Calculated properties

[PBEsol] NiSrGe (P4/nmm): frequency of the lowest Γ-point optical mode (negative values denote imaginary frequencies) = 56.39 cm⁻¹, phonon-limited basal-plane resistivity at 300 K = 39.50 micro-ohm cm, ρ_ph(300 K) along c = 95.00 micro-ohm cm, e-ph coupling constant = 0.637, mean free path of electrons at 300 K = 3.342 nm
[r2SCAN] Sr4OSe3 (R-3m): frequency of the lowest Γ-point optical mode (negative values denote imaginary frequencies) = 57.16 cm⁻¹, long-wavelength refractive index n_∞ averaged over polarisation directions = 2.146, Δn (n_e − n_o) = 0.005